Computed values

According to DFT (r2SCAN), Al2 Pd9 Sn1 (#123) has a unscreened plasma energy of free electrons of 4.23 eV, a least unscreened plasma energy over polarisations of 4.03 eV, a plasmonic quality −ε1/ε2 at 633 nm of 0.12, a sunlight absorbed by an opaque piece of 38 %, a daylight through a 10 nm film of 16 % and a width of hyperbolic range of 0.00 eV.

At the DFT (r2SCAN) level, Ir1 Nb2 Si2 (#12) shows a unscreened plasma energy of free electrons of 2.51 eV, a least unscreened plasma energy over polarisations of 2.30 eV, a lowest plasmon of 21.26 eV, a sunlight absorbed by an opaque piece of 44 %, a daylight through a 10 nm film of 18 % and a width of hyperbolic range of 0.00 eV.

According to DFT (r2SCAN), As2 La1 Sc1 (#166) has a unscreened plasma energy of free electrons of 1.53 eV, a lowest plasmon of 15.47 eV, a sunlight absorbed by an opaque piece of 61 %, a daylight through a 10 nm film of 37 %, a width of hyperbolic range of 0.00 eV and a mean interband ε2 from 800 to 2500 nm of 9.0.

According to DFT (r2SCAN), Be4 Li1 Pt1 (#216) has a unscreened plasma energy of free electrons of 6.01 eV, a lowest plasmon of 20.01 eV, a sunlight absorbed by an opaque piece of 44 %, a daylight through a 10 nm film of 44 % and a mean interband ε2 from 800 to 2500 nm of 14.